Crystal & Case & Theory & Remark & Result \\
\hline
clean Si0.5Ge0.5(001)-(2×1), coherently strained to the Si lattice constant (−2.0%) & reaction BH3(g) → BH2* + H* (dissociative adsorption; BH2 goes to the Ge atom and H to the Si atom) at the two atoms of one dimer (bare Si and bare Ge), A = 2.36 nm² per surface cell & r2SCAN+rVV10 & one random arrangement of the alloy & zero-point correction to the activation barrier (from the adsorbed state) -0.05 eV; zero-point correction to the transition-state energy (relative to the separated reactants) 0.05 eV; zero-point correction to the adsorption energy before reaction 0.10 eV \\
zircon (ZrSiO4) & La_Zr center, charge +1, spin 1, about C1 symmetry, nucleus: O with 1 Si at 1.65 Å and 1 Zr at 2.11 Å, with the most spin & HSE06 & the defect's images may have set the spin's place & principal ¹⁷O hyperfine value (smallest in size) 15.8 MHz; principal ¹⁷O hyperfine value (middle in size) 16.3 MHz; principal ¹⁷O hyperfine value (largest in size) -119 MHz; core-polarization part of the isotropic ¹⁷O hyperfine coupling 38.1 MHz \\
2 Zn atoms clustered on an α-cristobalite SiO2(101) surface having 4.9 single surface hydroxyls (one OH per Si) per nm² & lowest-energy geometry found, no chemical reaction with the support & HSE06+D3(BJ)//r2SCAN+rVV10 & the same calculation in r2SCAN+rVV10 missed its lab check & binding energy per atom against isolated adatoms (positive if bound) 0.03 eV; energy to detach one atom as an isolated adatom 0.07 eV; binding energy per atom against free atoms (positive if bound) 0.32 eV \\
reaction of Si(OCH3)4 with CH3SH to form Si(OCH3)3(SCH3) and CH3OH in the gas phase & - & r2SCAN-D4//ωB97X-D3(BJ) & - & reaction enthalpy at 298 K 56.1 kJ/mol \\